Compound; System; Method; Remark; Electron effective mass m* [m₀]
kyanite (Al2SiO5); +1% biaxial strain in the (001) plane; GGA-PBEsol; doubtful: a label or description may not fit the structure that was computed; 0.40